Calculated properties

crystal  symmetry  case  functional  remark  result
SrPdSn3  I4mm  -  PBEsol + spin-orbit coupling  -  SC gap 0.024 meV; London penetration length 53 nm; coherence length ξ 4600 nm; electronic specific heat coefficient γ including electron-phonon enhancement 5.6 mJ/(K² mol of formula units); total density of states at E_F (spin up + spin down) 0.34 per eV per atom; ħω_p 4.4 eV
InGeSe3  P-31m  -  r²SCAN+rVV10  -  ΔE_hull 0.0 meV atom⁻¹; E_coh per atom 3.48 eV atom⁻¹; density 5.50 g/cc
La3CuGeS7  P6_3  -  r2SCAN meta-GGA  -  per cent change in a-axis length for a unit-cell volume change of 1 per cent 0.31; percent change in lattice parameter c per 1% change in volume 0.39
C4H14O6P2Sn  P2_1/c  -  r²SCAN+rVV10  -  maximum phonon frequency 3163 cm^-1; average phonon frequency 1081 cm^-1; θ_D (from mean phonon frequency) 2075 K; max. phononic bandgap width 957 cm^-1; vibrational energy at 0 K 201.1 meV atom⁻¹; specific heat capacity at constant volume c_V (T = 298 K) 0.867 kJ/(kg K)
CsZn2(BO3)Cl2  R32  -  r2SCAN meta-GGA  -  low-frequency dielectric constant 5
LaTa7O19  P-6c2  hole carriers  r²SCAN + spin-orbit coupling  The holes are so heavy that they may hop rather than move in bands, which the calculation assumes  thermopower S with 1e+18 carriers/cm³ at 600 K 814 uV/K; thermopower S with 1e+19 carriers/cm³ at 600 K 616 uV/K; thermopower S with 1e+20 carriers/cm³ at 600 K 418 uV/K; thermopower S with 1e+21 carriers/cm³ at 600 K 228 uV/K
WMo2Te6  P3m1  conduction electrons  HSE06 + spin-orbit coupling  -  thermopower S with 1e+18 carriers/cm³ at room temperature -576 uV/K; thermopower S with 1e+19 carriers/cm³ at room temperature -380 uV/K; thermopower S with 1e+20 carriers/cm³ at room temperature -199 uV/K; thermopower S with 1e+21 carriers/cm³ at room temperature -63 uV/K
NaCe3GeS7  P63  at 600 K  r2SCAN meta-GGA  -  frequency at 50% cumulative lattice thermal conductivity for 100 nm grains 43 cm^-1; frequency at 90% cumulative lattice thermal conductivity for 100 nm grains 112 cm^-1